First-principles data

r2SCAN+rVV10 run on PbCs₂GeBr₆ [P2₁/m] finished: net magnetization = 0.00 Bohr magnetons per atom